Formula & Symmetry & Method & Result \\
\hline
V2Ru5Ge & Pbam & DFT-r2SCAN & mean Bader basin volume V_Bader of V 9.0 Å3; mean Bader basin volume V_Bader of Ru 15.5 Å3; mean Bader basin volume V_Bader of Ge 12.1 Å3 \\
La5PdZn4 & P4/mmm, no. 123 & DFT-r2SCAN & mean Bader basin volume V_Bader of La 25.0 Å3; mean Bader basin volume V_Bader of Pd 28.2 Å3; mean Bader basin volume V_Bader of Zn 26.9 Å3 \\
Tl3La3NpS8 & R-3m & DFT-HSE06 & theoretical energy band gap 2.0 eV \\
BaNi5P3 & Cmcm & DFT-r2SCAN & bare conduction-electron plasma energy Ep 2.62 eV; minimum unscreened ħω_p over polarizations 2.06 eV; energy of the lowest-lying plasmon 22.35 eV; plasmonic FOM (−Re ε/Im ε) at 633 nm 0.09; solar absorptivity of the opaque material 45 %; light transmittance τv of a 10 nm layer 31 % \\